{"compound": "BaCr2Sb2S", "space_group": "P4/mmm", "system": "on the lattice of BaTi2Sb2S", "method": "DFT (PBE)", "density of states within about 0.2 eV of the Fermi level [states/eV per atom]": 0.371, "spin polarisation near the Fermi level [%]": 51.93, "largest spin moment on one atom [μB]": 3.326}
{"compound": "ordered Mg0.5Zn0.5O", "space_group": "Pmn21", "method": "rigid-ion Morse (force field)", "volume [Å³/atom]": 11.8}
{"compound": "Sb8Te3Se9", "space_group": "Pm", "system": "+1% uniaxial strain along [010]", "method": "PET-OMat-S+D3(BJ) (machine-learned potential)", "volume [Å³/atom]": 27.9}
{"compound": "lithium hexafluorotitanate", "space_group": "P42/mnm", "system": "-1.5% (001) biaxial strain", "method": "PET-MAD-S 1.6 (machine-learned potential)", "energy relative to the unstrained cell [meV/atom]": 1.891, "mean in-plane stress, positive in tension [GPa]": -1.966}
{"compound": "Sb2SSeTe", "space_group": "R3m", "system": "-0.75% biaxial strain in the (0001) plane", "method": "PBE+D3(BJ)", "lattice constant a [Å]": 4.028, "lattice constant c [Å]": 28.43, "density [g/cm³]": 6.014, "mean distance to the nearest neighbour [Å]": 2.849, "shortest distance from S to its first shell of neighbours [Å]": 2.704, "longest distance from S to its first shell of neighbours [Å]": 2.704}
{"compound": "tungsten diarsenide", "space_group": "I4/mmm", "method": "DFT (PBE)", "density of states within about 0.2 eV of the Fermi level [states/eV per atom]": 0.761, "mean Fermi velocity [10⁵ m/s]": 4.881}
{"compound": "titanium monosilicide", "space_group": "Fm-3m", "method": "DFT (LDA)", "density of states within about 0.2 eV of the Fermi level [states/eV per atom]": 0.289, "mean Fermi velocity [10⁵ m/s]": 3.625}
{"compound": "La2 Ni1 O10 Ti3", "space_group": "I-4m2", "method": "SevenNet-0 (machine-learned potential)", "volume [Å³/atom]": 12.5}